{"compound": "Co3Ni", "space_group": "#129", "method": "DFT-r2SCAN", "computed VBM–CBM gap [eV]": 0.00}
{"compound": "Nb(SeO3)F3", "space_group": "#148", "method": "r2SCAN+rVV10", "heat of formation [eV per atom]": -2.30}
{"compound": "La6Ga2Ge", "space_group": "#189", "system": "(20-21) surface plane", "method": "DFT-r2SCAN", "specific surface energy [J m-2]": 0.87}
{"compound": "Cs2CrO4", "space_group": "Pnma", "method": "r2SCANh", "heat of formation [eV per atom]": -2.07, "experiment": "formation enthalpy = -341.57 kcal/mol (298 K)"}
{"compound": "Sr4Bi2O", "space_group": "P4/nmm", "method": "SCAN", "heat of formation [eV per atom]": -1.53}
{"compound": "RuTeS", "space_group": "P213", "method": "r2SCAN+rVV10", "heat of formation [eV per atom]": -0.51}
{"compound": "Y6Hf5N9", "space_group": "#160", "system": "dilute O dopant", "method": "DFT-r2SCAN", "solution energy of O on the N site [eV]": -6.39, "N-site substitutional solution enthalpy of O at solute saturation [eV]": 0.22, "change in supercell volume on replacing one nitrogen atom with oxygen [Å3]": -1.3}
{"compound": "Pt8Cu", "space_group": "#139", "method": "DFT-r2SCAN", "elastic shear modulus [GPa]": 79, "E-modulus [GPa]": 216}
{"compound": "Fe6AlTe3", "space_group": "#63", "method": "DFT-r2SCAN", "net magnetic moment μ [μ_B/atom]": 1.74}
{"compound": "Tl3Y5O12", "space_group": "#148", "system": "neutral O monovacancy", "method": "DFT-HSE06", "total magnetic moment change ΔM upon vacancy formation [μB]": 0.00}
{"compound": "ordered Mg0.75Zn0.25O", "space_group": "#194", "method": "DFT-HSE06", "computed minimum direct band gap [eV]": 4.57, "crystal density [g cm⁻³]": 3.79, "energy above the convex hull of competing phases [meV/atom]": 52}
{"compound": "Ga15AlHfSn7O40", "space_group": "#1", "method": "r2SCANh", "V/N [Å^3/atom]": 11.9}